First-principles data

Formula, System, Method, Remark, Result
gas-phase reaction GaH2Br → GaHBr + H, -, a collision-limit estimate on ωB97M-V//PBE0-D3(BJ), not checked against measurements, log10 of the upper limit to the high-pressure-limit rate constant (s⁻¹) at 200 °C -18.9; log10 of the upper limit to the high-pressure-limit rate constant (s⁻¹) at 300 °C -12.6; log10 of the upper limit to the high-pressure-limit rate constant (s⁻¹) at 400 °C -8.2
gas-phase reaction WI6 → WI5 + I, -, a collision-limit estimate on ωB97M(2)//PBE0-D3(BJ), not checked against measurements, log10 of the upper limit to the high-pressure-limit rate constant (s⁻¹) at 200 °C 11.8; log10 of the upper limit to the high-pressure-limit rate constant (s⁻¹) at 300 °C 12.9
gas-phase reaction BiCl2(NiPr2) → BiCl2 + NiPr2, -, a collision-limit estimate on PBE0-D3(BJ), not checked against measurements, log10 of the upper limit to the high-pressure-limit rate constant (s⁻¹) at 200 °C 0.4; log10 of the upper limit to the high-pressure-limit rate constant (s⁻¹) at 300 °C 3.8; log10 of the upper limit to the high-pressure-limit rate constant (s⁻¹) at 400 °C 6.2
the gas-phase reaction ZnH(hmds) → ZnH + hmds, hmds: bis(trimethylsilyl)amido, a collision-limit estimate on ωB97M-V//PBE0-D3(BJ), "not checked against measurements; unsure, as CCSD(T) disagrees", log10 of the upper limit to the high-pressure-limit rate constant (s⁻¹) at 200 °C -24.5; log10 of the upper limit to the high-pressure-limit rate constant (s⁻¹) at 300 °C -16.9; log10 of the upper limit to the high-pressure-limit rate constant (s⁻¹) at 400 °C -11.6
the gas-phase reaction AlCl2(NMe2) → AlCl(NMe2) + Cl, -, a collision-limit estimate on PBE0-D3(BJ), not checked against measurements, log10 of the upper limit to the high-pressure-limit rate constant (s⁻¹) at 200 °C -36.0; log10 of the upper limit to the high-pressure-limit rate constant (s⁻¹) at 300 °C -26.7; log10 of the upper limit to the high-pressure-limit rate constant (s⁻¹) at 400 °C -20.2
gas-phase reaction Pd(dmamp)2 → Pd(dmamp) + dmamp, dmamp: 1-dimethylamino-2-methyl-2-propoxo, a collision-limit estimate on ωB97M-V//PBE0-D3(BJ), not checked against measurements, log10 of the upper limit to the high-pressure-limit rate constant (s⁻¹) at 200 °C -20.9; log10 of the upper limit to the high-pressure-limit rate constant (s⁻¹) at 300 °C -13.2; log10 of the upper limit to the high-pressure-limit rate constant (s⁻¹) at 400 °C -7.8
the gas-phase reaction SiMe3I → SiMe2I + Me, -, a collision-limit estimate on CCSD(T)//PBE0-D3(BJ), not checked against measurements, log10 of the upper limit to the high-pressure-limit rate constant (s⁻¹) at 200 °C -22.7; log10 of the upper limit to the high-pressure-limit rate constant (s⁻¹) at 300 °C -15.4; log10 of the upper limit to the high-pressure-limit rate constant (s⁻¹) at 400 °C -10.3
gas-phase reaction ZnMe(NHEt) → ZnMe + NHEt, -, a collision-limit estimate on PBE0-D3(BJ), not checked against measurements, log10 of the upper limit to the high-pressure-limit rate constant (s⁻¹) at 200 °C -15.7; log10 of the upper limit to the high-pressure-limit rate constant (s⁻¹) at 300 °C -9.8; log10 of the upper limit to the high-pressure-limit rate constant (s⁻¹) at 400 °C -5.6
gas-phase reaction Ag(NEt2) → Ag + NEt2, -, a collision-limit estimate on ωB97M-V//PBE0-D3(BJ), not checked against measurements, log10 of the upper limit to the high-pressure-limit rate constant (s⁻¹) at 200 °C 2.3; log10 of the upper limit to the high-pressure-limit rate constant (s⁻¹) at 300 °C 4.7; log10 of the upper limit to the high-pressure-limit rate constant (s⁻¹) at 400 °C 6.4
gas-phase reaction As(OH) → As + OH, -, a collision-limit estimate on PBE0-D3(BJ), not checked against measurements, log10 of the upper limit to the high-pressure-limit rate constant (s⁻¹) at 200 °C -19.2; log10 of the upper limit to the high-pressure-limit rate constant (s⁻¹) at 300 °C -13.2; log10 of the upper limit to the high-pressure-limit rate constant (s⁻¹) at 400 °C -9.0
gas-phase reaction Ir(allyl)(CO)3 → Ir(CO)3 + allyl, -, a collision-limit estimate on CCSD(T)//PBE0-D3(BJ), not checked against measurements; the program warned about an electronic state, log10 of the upper limit to the high-pressure-limit rate constant (s⁻¹) at 200 °C -10.4; log10 of the upper limit to the high-pressure-limit rate constant (s⁻¹) at 300 °C -5.1; log10 of the upper limit to the high-pressure-limit rate constant (s⁻¹) at 400 °C -1.3
gas-phase reaction IrBr → Ir + Br, -, a collision-limit estimate on r2SCAN-D4//PBE0-D3(BJ), not checked against measurements; spin-orbit coupling is treated only roughly, log10 of the upper limit to the high-pressure-limit rate constant (s⁻¹) at 200 °C -19.3; log10 of the upper limit to the high-pressure-limit rate constant (s⁻¹) at 300 °C -13.3; log10 of the upper limit to the high-pressure-limit rate constant (s⁻¹) at 400 °C -9.1
the gas-phase reaction Si(CH2SiMe3)(NMe2)3 → Si(NMe2)3 + CH2SiMe3, -, a collision-limit estimate on CCSD(T)//PBE0-D3(BJ), not checked against measurements, log10 of the upper limit to the high-pressure-limit rate constant (s⁻¹) at 200 °C -20.7; log10 of the upper limit to the high-pressure-limit rate constant (s⁻¹) at 300 °C -13.2; log10 of the upper limit to the high-pressure-limit rate constant (s⁻¹) at 400 °C -8.0
the gas-phase reaction Cu(guan)2 → Cu(guan) + guan, "guan: N,N'-diisopropyl-2-dimethylamidoguanidinato", a collision-limit estimate on r2SCAN-D4//PBE0-D3(BJ), not checked against measurements, log10 of the upper limit to the high-pressure-limit rate constant (s⁻¹) at 200 °C -12.4; log10 of the upper limit to the high-pressure-limit rate constant (s⁻¹) at 300 °C -6.5; log10 of the upper limit to the high-pressure-limit rate constant (s⁻¹) at 400 °C -2.4
gas-phase reaction Zr(SiMe3)4 → Zr(SiMe3)3 + SiMe3, -, a collision-limit estimate on r2SCAN-D4//PBE0-D3(BJ), not checked against measurements, log10 of the upper limit to the high-pressure-limit rate constant (s⁻¹) at 200 °C -4.6; log10 of the upper limit to the high-pressure-limit rate constant (s⁻¹) at 300 °C -0.3; log10 of the upper limit to the high-pressure-limit rate constant (s⁻¹) at 400 °C 2.8
the gas-phase reaction Y(tfac)3 → Y(tfac)2 + tfac, tfac: trifluoroacetylacetonato, a collision-limit estimate on r2SCAN-D4//PBE0-D3(BJ), not checked against measurements; the functionals disagree widely; the program warned about an electronic state, log10 of the upper limit to the high-pressure-limit rate constant (s⁻¹) at 200 °C -29.8; log10 of the upper limit to the high-pressure-limit rate constant (s⁻¹) at 300 °C -20.9; log10 of the upper limit to the high-pressure-limit rate constant (s⁻¹) at 400 °C -14.7
gas-phase reaction Mo(OMe)4 → Mo(OMe)3 + OMe, -, a collision-limit estimate on ωB97M(2)//PBE0-D3(BJ), not checked against measurements; a ground state's spin is unsure, log10 of the upper limit to the high-pressure-limit rate constant (s⁻¹) at 200 °C -16.6; log10 of the upper limit to the high-pressure-limit rate constant (s⁻¹) at 300 °C -10.2; log10 of the upper limit to the high-pressure-limit rate constant (s⁻¹) at 400 °C -5.8
gas-phase reaction TiH(OMe)3 → TiH(OMe)2 + OMe, -, a collision-limit estimate on ωB97M-V//PBE0-D3(BJ), "not checked against measurements; unsure, as CCSD(T) disagrees", log10 of the upper limit to the high-pressure-limit rate constant (s⁻¹) at 200 °C -25.3; log10 of the upper limit to the high-pressure-limit rate constant (s⁻¹) at 300 °C -17.4; log10 of the upper limit to the high-pressure-limit rate constant (s⁻¹) at 400 °C -11.9
gas-phase reaction RhCp(CO)(N2) → RhCp(N2) + CO, -, a collision-limit estimate on ωB97M(2)//PBE0-D3(BJ), not checked against measurements, log10 of the upper limit to the high-pressure-limit rate constant (s⁻¹) at 200 °C -6.8; log10 of the upper limit to the high-pressure-limit rate constant (s⁻¹) at 300 °C -2.3; log10 of the upper limit to the high-pressure-limit rate constant (s⁻¹) at 400 °C 0.8
gas-phase reaction SiF3(NSi2H6) → SiF3 + NSi2H6, NSi2H6: disilylamido, a collision-limit estimate on ωB97M(2)//PBE0-D3(BJ), not checked against measurements, log10 of the upper limit to the high-pressure-limit rate constant (s⁻¹) at 200 °C -37.9; log10 of the upper limit to the high-pressure-limit rate constant (s⁻¹) at 300 °C -27.9; log10 of the upper limit to the high-pressure-limit rate constant (s⁻¹) at 400 °C -20.8
the gas-phase reaction Mn(Me-amd)2 → Mn(Me-amd) + Me-amd, "Me-amd: N,N'-dimethylacetamidinato", a collision-limit estimate on r2SCAN-D4//PBE0-D3(BJ), not checked against measurements, log10 of the upper limit to the high-pressure-limit rate constant (s⁻¹) at 200 °C -19.6; log10 of the upper limit to the high-pressure-limit rate constant (s⁻¹) at 300 °C -12.7; log10 of the upper limit to the high-pressure-limit rate constant (s⁻¹) at 400 °C -7.9
gas-phase reaction RuF5 → RuF4 + F, -, a collision-limit estimate on ωB97M-V//PBE0-D3(BJ), not checked against measurements, log10 of the upper limit to the high-pressure-limit rate constant (s⁻¹) at 200 °C -9.6; log10 of the upper limit to the high-pressure-limit rate constant (s⁻¹) at 300 °C -4.9; log10 of the upper limit to the high-pressure-limit rate constant (s⁻¹) at 400 °C -1.7
gas-phase reaction Sc(SiMe3)Cl2 → ScCl2 + SiMe3, -, a collision-limit estimate on r2SCAN-D4//PBE0-D3(BJ), not checked against measurements, log10 of the upper limit to the high-pressure-limit rate constant (s⁻¹) at 200 °C -4.1; log10 of the upper limit to the high-pressure-limit rate constant (s⁻¹) at 300 °C -0.2; log10 of the upper limit to the high-pressure-limit rate constant (s⁻¹) at 400 °C 2.6
gas-phase reaction SnH2Me2 → SnH2Me + Me, -, a collision-limit estimate on ωB97M-V//PBE0-D3(BJ), not checked against measurements, log10 of the upper limit to the high-pressure-limit rate constant (s⁻¹) at 200 °C -13.6; log10 of the upper limit to the high-pressure-limit rate constant (s⁻¹) at 300 °C -8.0; log10 of the upper limit to the high-pressure-limit rate constant (s⁻¹) at 400 °C -4.1